| compound | space group | system | measured | theory | remark | work function [eV] |
|---|---|---|---|---|---|---|
| tetragonal LaC2 | I4/mmm | (001) surface, 9.8 Å film | - | DFT (LDA) | - | 4.4 |
| (110)-oriented BeCoNiGe surface | F-43m | 3.9 Å thick film | - | DFT (PBEsol) | - | 4.8 |
| TiSi | Cmmm | (010) surface, 8.3 Å film | - | DFT (PBE) | - | 3.6 |
| Ni2SeTe | R3m | sheet, 3 layers | - | PBE+D3(BJ) | doubtful | 4.9 |
| Sn2GeSi | Cm | (010) surface, 5.5 Å film | - | rSCAN | - | 4.4 |
| (001)-oriented Ti₄NbN₅ surface | Immm | 7.6 Å thick film | - | PW91 | - | 2.8 |
| Co | - | thin (0001)-oriented layer, ≈8-Å-thick layer | - | DFT (PBE) | - | 5.0 |
| Nb2WCN2 | P3m1 | (11-20) surface, 7.4 Å film | - | DFT (PBE) | - | 4.2 |
| (100)-oriented PdNiSi₂ surface | P2₁ | 4.5 Å thick film | - | DFT (PBE) | doubtful | 4.8 |
| L12 NbRu3 | Pm-3m | (111) surface, 4.5 Å film | - | DFT (PBE) | - | 4.7 |
| TiAu | - | (110) film, about 7 Å thick | - | DFT (PBEsol) | - | 4.1 |
| CoSi | - | (110) film, about 10 Å thick, with Pd for the outermost Co | - | DFT (PBE) | - | 4.9 |
| (111)-oriented Mn surface | Fm-3m | 14.0 Å thick film | Mn (I-43m): work function = 3.95 eV | DFT (PBEsol) | doubtful | 5.2 |
| (110)-oriented NaPtInPb surface | F-43m | 7.3 Å thick film | - | DFT (LDA) | - | 3.4 |
| LaCd | - | thin (110)-oriented layer, ≈11-Å-thick layer | - | AM05 | - | 2.2 |
| rock-salt TiN | Fm-3m | (110) surface, 5.9 Å film | TiN (Fm-3m): work function = 3.74 eV (approximate value) | DFT (LDA) | - | 3.7 |
| (11-20)-oriented VMoN₂ surface | P-6m2 | 4.2 Å thick film | - | DFT (r2SCAN) | - | 3.9 |
| ZrGa₃ | - | thin (100)-oriented layer, ≈10-Å-thick layer | - | DFT (PBEsol) | - | 4.3 |
| Hf3Se5S | - | As substituting for S in a sheet, 1 in 4 | - | optB88-vdW | doubtful | 6.0 |
| Sn4TeS5Se2 | - | sheet | - | DFT (PBEsol) | doubtful | 5.1 |
| (11-20)-oriented NiGe surface | R-3m | 5.6 Å thick film | - | DFT (PBEsol) | - | 4.6 |
| (0001)-oriented hexagonal-diamond Ge surface | P6₃/mmc | 13.4 Å layer with hydrogen surface passivation | - | RPBE | - | 3.8 |
| (11-20)-oriented VNbN₂ surface | P-6m2 | 8.5 Å thick film | - | DFT (PBEsol) | - | 4.0 |
| CoNiAl2 | P21 | (001) surface, 13.7 Å film | - | DFT (PBEsol) | - | 4.5 |